First-principles data

Ba2LaRuO6 (P-1), Hf substituting for La, site fraction 1/4
functional: r2SCAN+D3(BJ)
remark: not the ground state
total spin moment per cell: 11 μ_B
highest spin moment of any atom: 1.722 μ_B

Ni3V2O8 (Cmce), Cu substituting for Ni (site 2 of 2), 1 in 6
functional: vdW-DF-cx
remark: doubtful: the moment doesn't fit the electron count, so bands are partly filled on this k-mesh
total spin moment per cell: 10.87 μ_B
highest spin moment of any atom: 1.509 μ_B